## C18H30Ag6N4O18S2 [P-1]
r²SCAN+rVV10 results
electron mass (at 12° from a): 4.0 m_e
electron mass (at 14° from the normal to the ac plane): 7.5 m_e

## SrCdP4O12 [P21/c]
r2SCAN results
electron mass (at 9° from the normal to the ab plane): 0.54 m_e
electron mass (along b): 0.56 m_e
electron mass (at 9° from a): 0.60 m_e

## SrBi2Te4 [Cmcm]
r²SCAN+rVV10 results
electron mass (along a): 0.11 m_e
electron mass (along b): 0.25 m_e
electron mass (along c): 0.45 m_e

## C16H12O2S [P-1]
r²SCAN+rVV10 results
electron mass (at 22° from [101]): 4.2 m_e
electron mass (at 9° from [10−1]): 9.3 m_e
electron mass (at 12° from the normal to the ac plane): 11 m_e